Task: estimate the HSE06 result for ZrTiNbN3 in Imm2.
Answer: E_f -1.55 eV atom⁻¹

Q: What does SG4 give for CaYCu2Ge2 in P-3m1?
A: The E_f is -0.61 eV atom⁻¹.

Task: estimate the r2SCAN result for CuGeAsTe in R3m.
Answer: E_f -0.06 eV atom⁻¹

Q: What does PBEsol give for Mg3Hf2ZrIr3Al3 in Imm2?
A: The E_f is -0.63 eV atom⁻¹.

Task: estimate the HSE06 result for NiCu2Al4 in I4/mmm (remark: doubtful: it includes the strain energy of another functional's geometry).
Answer: E_f -0.30 eV atom⁻¹

Q: What does PBEsol give for InAl3SbAs3 in P3m1?
A: The E_f is -0.26 eV atom⁻¹.

Task: estimate the MACE-MPA-0 (machine-learned potential) result for Cu2MgSiSeSTe2 in Cm.
Answer: E_f -0.43 eV atom⁻¹

Q: What does r2SCAN give for Sr6TiO8 in Fm-3m?
A: The E_f is -3.08 eV atom⁻¹.

Task: estimate the LDA result for Sc3Cu2Al in P4/mmm.
Answer: E_f -0.36 eV atom⁻¹

Q: What does PET-OMat-S (machine-learned potential) give for ScGaAl2N4 in Pm?
A: The E_f is -1.23 eV atom⁻¹.

Task: estimate the optPBE-vdW result for YLuCuO2 in I4mm.
Answer: E_f -2.50 eV atom⁻¹

Q: What does MACE-MPA-0 (machine-learned potential) give for K4Ba4As3P in P-43m?
A: The E_f is -0.74 eV atom⁻¹.

Q: What does PBEsol give for Ti5TaSb2 in P-4m2?
A: The E_f is -0.39 eV atom⁻¹.

Task: estimate the optB88-vdW result for copper aluminum disulfide in P42/m.
Answer: E_f -0.88 eV atom⁻¹

Q: What does LDA give for ZrCu2Ge in Fm-3m?
A: The E_f is -0.17 eV atom⁻¹.

Q: What does PET-OMat-S (machine-learned potential) give for Cu6TaVSe8 in P-4m2?
A: The E_f is -0.50 eV atom⁻¹.

Q: What does PET-OMat-S (machine-learned potential) give for Mn2OsSn in F-43m?
A: The E_f is 0.16 eV atom⁻¹.

Q: What does r²SCAN-L give for MoTa2VC2 in Pm (remark: doubtful: it includes the strain energy of another functional's geometry)?
A: The E_f is -0.50 eV atom⁻¹.

Task: estimate the r2SCAN result for TaWMo2As4 in Amm2.
Answer: E_f -0.27 eV atom⁻¹

Q: What does optB88-vdW give for Cd2ZnSeTe2 in Imm2?
A: The E_f is -0.47 eV atom⁻¹.

Task: estimate the MACE-MPA-0 (machine-learned potential) result for SrMg4O5 in C2/m.
Answer: E_f -2.71 eV atom⁻¹

Task: estimate the BEEF-vdW result for KB3S5 in P1.
Answer: E_f -0.71 eV atom⁻¹

Q: What does MACE-MPA-0 (machine-learned potential) give for BaSr2Y in P4/mmm?
A: The E_f is 0.15 eV atom⁻¹.

Q: What does vdW-DF3-opt1 give for HfSnTe4 in P3m1?
A: The E_f is -0.44 eV atom⁻¹.